Calculated properties

At the PBEsol level, Rb4AgFeF8 (C2/m) (remark: not the ground state; doubtful: the moment doesn't fit the electron count, so bands are partly filled on this k-mesh) shows a maximum atom-resolved spin moment of 3.709 Bohr magnetons.